{"formula": "non-crystalline HfO2 with 6.7 surface OH groups per square nanometer", "case": "reaction O-H* + HfI4 → O-HfI3* + HI at a full inhibitor layer of trimethoxy(propyl)silane (bound by Si(nPr)(OMe)3 + H* → SiC5H13O2* + CH4O; 2.5 per nm²), lateral cell area: 1.19 nm²", "xc": "ωB97M-V//r2SCAN+rVV10", "remark": "not checked against measurements; one patch of a glass that a learned potential made", "reaction energy (from the separated reactants to the adsorbed products) [eV]": -1.30}
{"formula": "single Cr adatom on a free-standing h-BN monolayer containing a single N vacancy", "xc": "rev-vdW-DF2 on r2SCAN+rVV10 geometries", "remark": "the same calculation in r2SCAN+rVV10 missed its lab check", "binding energy (at its deepest site, against the free atom, positive if bound) [eV]": 2.40, "energy relative to the free atom (at the transition state for passing through) [eV]": 0.19, "energy relative to an adatom on the pristine sheet (at its deepest site) [eV]": -2.16, "energy relative to an adatom on the pristine sheet (at the transition state for passing through) [eV]": 0.43}
{"formula": "β-Ga2O3:I (C2/m) with [I] = 1.6×10²¹ cm⁻³ (2.78% of the O sites)", "case": "periodic array of neutral dopants, site beside 3 Ga (1 of them tetrahedral), at the undoped r2SCAN lattice, no spin-orbit coupling", "xc": "r2SCAN meta-GGA", "remark": "not checked against measurements; forms that distort the whole host were lower; the valence band edge is ill-defined", "shift on doping of the lowest level into which the valence band edge splits [eV]": -0.150, "spectral weight of the lowest level into which the valence band edge splits [%]": 56, "shift on doping of the second-lowest level into which the valence band edge splits [eV]": -0.038, "spectral weight of the second-lowest level into which the valence band edge splits [%]": 11, "shift on doping of the third-lowest level into which the valence band edge splits [eV]": 0.789, "spectral weight of the third-lowest level into which the valence band edge splits [%]": 18}
{"formula": "gaseous LaCp3(PMe3)", "xc": "PBE0-D3(BJ)", "shortest La-C distance (centre to ligand) [Å]": 2.818, "longest La-C distance (centre to ligand) [Å]": 2.859, "La-P distance (centre to ligand) [Å]": 3.067, "intrinsic atomic orbital charge on the central La [e]": 0.96, "Bader charge on the central La [e]": 1.84}
{"formula": "the reaction CH2CHC(O)CHCHCHC* → CH2CHC(O)CHCCHC* + H* on Ni(111)", "xc": "harmonic transition-state theory on rev-vdW-DF2", "remark": "this method missed its lab check on barriers; close to its periodic image, so may depend on the cell's size", "log10 of the forward rate constant in s⁻¹ (200 °C)": 6.3, "log10 of the forward rate constant in s⁻¹ (300 °C)": 7.5, "log10 of the forward rate constant in s⁻¹ (400 °C)": 8.4}
{"formula": "gas-phase dissociation MoCl5(NMe3)⁺ (in loosely held pieces) → MoCl4(NMe3)⁺ + Cl", "xc": "ωB97M-V//ωB97X-D3(BJ)", "remark": "not checked against measurements", "dissociation energy at 0 K [eV]": 1.54}
{"formula": "the first intermediate in the aqueous cleavage of the Si-N bond of Si(NH2)3-NH2 (a cluster model of silicon nitride) by HF with H3PO4", "case": "3 further explicit waters, etchant at 1 mol/L, its parts already together, associative path; at this point: adduct", "xc": "ωB97M-V/SMD//B3LYP-D4", "Si-N Wiberg bond order (bond to the leaving group)": 0.46, "intrinsic atomic orbital charge on the central Si [e]": 1.79, "intrinsic atomic orbital charge on the leaving N [e]": -0.79, "Si-F Wiberg bond order (new bond)": 0.47}
{"formula": "subsurface H interstitial at the Si-terminated PtSi(011) surface", "case": "axes b < a < c, 1.3 H atoms/nm², most stable site up to 2.37 Å deep", "xc": "rev-vdW-DF2", "remark": "a host atom moved far off its site", "largest displacement of a host atom [Å]": 1.39, "strain energy of the host lattice [eV]": 0.63}